DFT results

Calculations on AuPt$_2$Cs(001) surface [C2/m] (another cut) with r²SCAN yield a surface formation energy of 0.66 J m⁻².

With r²SCAN, we obtain for PtIrNb(112) surface [Imm2] a surface formation energy of 2.47 J m⁻².

Calculations on RhB(10$\bar{1}$0) surface [P$\bar{6}$m2] with r²SCAN+rVV10 yield a surface formation energy of 2.32 J m⁻².

Calculations on DyLaSi(001) surface [Pnma] with r²SCAN yield a surface formation energy of 1.05 J m⁻².

With r²SCAN+rVV10, we obtain for the (100) surface of BaIn2SiSe6 [I422] a surface formation energy of 0.27 J m⁻².

With PBE, we obtain for the (103) surface of Rh2BeH2 [I4/mmm] a surface formation energy of 1.17 J m⁻².

Calculations on NiCaSi$_2$(130) surface [Cmcm] (no spin) with r²SCAN yield a surface formation energy of 1.26 J m⁻².

Calculations on the (221) surface of Sr3Pb [Pm-3m] with PBE yield a surface formation energy of 0.43 J m⁻².